Calculated properties

Crystal, Case, Method, Remark, Result
low-density a-InGaZnO4 model with ρ = 5.53 g·cm⁻³, "O atom (neighbours Ga at 1.92 Å (which has 3 O), Zn at 1.99 Å (4 O), Zn at 2.13 Å (4 O), In at 2.25 Å (4 O); 2.93 Å from the defect) at an O vacancy holding one H (charge 0; as H on metal; the missing O was bonded to 2 In and 1 Ga; nearest metals Ga at 1.7 Å, In at 2.6 Å, Ga at 2.9 Å, Zn at 3.2 Å and Ga at 3.5 Å)", HSE06 on r²SCAN geometries, a learned potential made the glass; it may ionize in a larger cell; this form is never the stable one in HSE06, net s spin on the atom (in its PAW sphere) 0.013 electrons; net p spin on the atom (in its PAW sphere) 0.058 electrons
amorphous In-Ga-Zn oxide (In:Ga:Zn = 1:2:1), "O atom (neighbours Ga at 1.86 Å (which has 3 O), Zn at 1.93 Å (4 O), In at 2.06 Å (5 O); 3.09 Å from the defect) at an O vacancy (charge +1; the missing O was bonded to 2 Ga and 1 Zn; nearest metals Zn at 1.8 Å, Ga at 1.9 Å, Ga at 2.3 Å, Ga at 2.9 Å and Ga at 3.6 Å)", LAK on r²SCAN geometries, a learned potential made the glass; this form is never the stable one in HSE06, net s spin on the atom (in its PAW sphere) 0.006 electrons; net p spin on the atom (in its PAW sphere) 0.054 electrons
a-InGaZnO (In:Ga:Zn = 1:1:4), "O atom (neighbours Ga at 1.85 Å (which has 4 O), Zn at 1.93 Å (4 O), Zn at 1.95 Å (3 O); 3.22 Å from the defect) at an O vacancy (charge +1; the missing O was bonded to 4 Zn; nearest metals Zn at 1.8 Å, Zn at 1.9 Å, Zn at 2.0 Å, Zn at 2.3 Å and Ga at 3.5 Å)", LAK on r²SCAN geometries, a learned potential made the glass; this form is never the stable one in HSE06, net s spin on the atom (in its PAW sphere) 0.002 electrons; net p spin on the atom (in its PAW sphere) 0.048 electrons
a-InGaZnO (In:Ga:Zn = 4:1:1), "Zn atom (neighbours O at 1.92, 1.93, 1.97 and 2.13 Å; nearest metal Zn at 3.09 Å; 2.26 Å from the defect) at interstitial H (charge 0; as H on metal; nearest metals Zn at 1.8 Å, Zn at 2.3 Å, Zn at 2.3 Å, Ga at 2.3 Å and Ga at 2.5 Å)", HSE06 on r²SCAN geometries, a learned potential made the glass; the structure isn't a minimum in HSE06; this form is never the stable one in HSE06, net s spin on the atom (in its PAW sphere) -0.003 electrons; net p spin on the atom (in its PAW sphere) -0.004 electrons; net d spin on the atom (in its PAW sphere) 0.004 electrons